DFT results

| compound | system | theory | remark | In 1s XPS binding energy shift (initial-state approximation) referenced to the mean of all In sites in the defect-free film [eV] | initial-state In 1s core-level binding energy shift relative to the same atom in the defect-free structure [eV] |
|---|---|---|---|---|---|
| amorphous InGaZnO4 of low density (5.53 g/cm³) | In atom (with a share of the trapped electrons; neighbours O at 2.10, 2.17, 2.23 and 2.36 Å; nearest metal In at 2.80 Å; 4.63 Å from the defect) at interstitial H (charge -1; as a hydroxyl; nearest metals Ga at 2.4 Å, In at 2.6 Å, In at 2.8 Å, Ga at 2.8 Å and In at 2.8 Å) | r²SCAN | not checked against measurements; a learned potential made the glass; the structure isn't a minimum in HSE06; metals trap two of the electrons, and in HSE06 such forms are almost never as stable as charge +1; includes a lasting rearrangement of the glass; without the cell's charged background, about 0.2 eV higher per unit of positive charge; with the core hole its sign may differ | 0.25 | 0.03 |